{"formula": "yttrium oxide Y₅O₇", "sg": "C2/m", "case": "+1.5% uniaxial strain along [010]", "xc": "r²SCAN", "distance from yttrium to the furthest atom in its first coordination sphere [Å]": 2.528, "average strain perpendicular to the loading direction [%]": -0.341}
{"formula": "yttrium tin telluride Y₂SnTe₄", "sg": "Cm", "case": "at 2 GPa", "xc": "HSE06", "distance from yttrium to the furthest atom in its first coordination sphere [Å]": 3.127, "relative volume change [%]": -5.504}
{"formula": "calcium lanthanum yttrium telluride CaLaY₂Te₄", "sg": "P2/m", "case": "+1.6% uniaxial strain along [001]", "xc": "r²SCAN", "distance from yttrium to the furthest atom in its first coordination sphere [Å]": 3.148, "average strain perpendicular to the loading direction [%]": -0.570}
{"formula": "YGe3", "sg": "Cmcm", "case": "-1% biaxial strain in the (100) plane", "xc": "r²SCAN", "distance from yttrium to the furthest atom in its first coordination sphere [Å]": 3.244, "relative change in the (100) interplanar spacing [%]": 0.730}
{"formula": "Y₆AsP₄Bi", "sg": "C2/m", "case": "+1.6% uniaxial strain along [001]", "xc": "r²SCAN", "distance from yttrium to the furthest atom in its first coordination sphere [Å]": 3.042, "average strain perpendicular to the loading direction [%]": -0.378}
{"formula": "YCo intermetallic", "sg": "Cmcm", "xc": "r²SCAN", "distance from yttrium to the furthest atom in its first coordination sphere [Å]": 3.068}
{"formula": "Y₃SiN", "sg": "Cmcm", "case": "-1% biaxial strain in the (001) plane", "xc": "r²SCAN", "distance from yttrium to the furthest atom in its first coordination sphere [Å]": 2.446, "relative change in the (001) interplanar spacing [%]": 0.624}
{"formula": "yttrium indium oxide Y₄In₂O", "sg": "P2₁/m", "case": "-2% biaxial strain in the (001) plane", "xc": "r²SCAN", "distance from yttrium to the furthest atom in its first coordination sphere [Å]": 2.211, "relative change in the (001) interplanar spacing [%]": 1.559}